First-principles data

crystal & symmetry & case & theory & remark & electron affinity [eV] \\
\hline
(1 0 0) MgMnBi$_2$S$_4$Br$_2$ surface & C2/m, no. 12 & 12.5 Å film & HSE06 & not the ground state & 3.73 \\
LiLuTe2 & R-3m & (11-20) surface, 10.5 Å film & MS-PBEl & - & 3.52 \\
(0 1 0) ordered Rb$_{0.2}$Na$_{0.8}$I surface & C2/m, no. 12 & 9.3 Å film & r2SCAN & - & 1.81 \\
ordered In$_{0.5}$Ga$_{0.5}$S$_{0.5}$Te$_{0.5}$ & P$\bar{3}$m1, no. 164 & free-standing 2D crystal, 1 layer & HSE06+D3 & doubtful & 4.63 \\
MgY2GeO6 & R-3 & (11-20) surface, 10.8 Å film & optB86b-vdW & - & 2.99 \\
(11$\bar{2}$0) YGaSe$_2$ surface & R$\bar{3}$m, no. 166 & 10.1 Å film & PBEsol & - & 3.53 \\
Sb$_2$AsS$_2$ & - & free-standing 2D crystal & GAM & - & 3.37 \\
(0 1 0) BaC$_2$ surface & C2/c, no. 15 & 9.4 Å film & HSEsol & - & 1.72 \\